Within r²SCAN+rVV10, SiH3(NMe2) adsorbed on Ge(111), with one H on each top Ge atom (coverage 0.80 per nm², intact) (remark: not checked against measurements) is found to have an adsorbate binding energy Eb (more negative = stronger binding) of -0.29 eV.
An Al atom (in C6H19AlN3; bonded to 3 N, and to O of the surface) of reacted Al(NMe2)3 (turned into C6H19AlN3 (with H from the slab, on O)) on Si(100)(2×1) with 0.5 ML OH and 0.5 ML H paired on each dimer, with OH confined to one side of the row (coverage 0.85 per nm²) was studied in HSE06 ΔSCF on r²SCAN+rVV10 geometries (remark: not checked against measurements; the surface is metastable, as it has a lower form; other products may be lower), where its core-level Al 2p3/2 binding-energy shift (relative to Al bonded to 3 N in gaseous Al(NMe2)3) equals -0.74 eV.
Within HSE06, a vanadium dopant on a hafnium site in monoclinic HfO₂ in P2₁/c, no. 14 (charge 0, spin 1/2, about C1 symmetry, nucleus: V with 7 O at 1.84 to 2.34 Å, part of the defect and with the most spin) is found to have a net spin within the atom's Voronoi cell of 1.022 electrons, a PAW-sphere s spin population of the atom of 0.007 electrons, a p-orbital spin population in the atom's PAW sphere of 0.008 electrons and a d-orbital spin population in the atom's PAW sphere of 0.998 electrons.
Within HSE06 (partly with r²SCAN force constants) + T-matrix and Boltzmann transport, Cu_C in 3C-SiC (neutral, 3 unpaired electrons, 1e20 defects/cm³) (remark: the same calculation in r2SCAN missed its lab check; leaves out scattering by the defect's spin or reorientation; may not be converged in the phonon mesh; from a small supercell, whose images affect the defect strongly) is found to have a lattice thermal conductivity κL at 300 K for a boundary mean free path of 20 nm of 29.5 W/m-K, a lattice thermal conductivity κL at 300 K for a boundary mean free path of 100 nm of 63.4 W/m-K and a lattice thermal conductivity κL at 300 K for a boundary mean free path of 1000 nm of 103 W/m-K.